Simulation summary

CS2 (space group P42/mnm, no. 136), at 1.5 GPa by MGGAC => calculated VBM–CBM gap 2.93 eV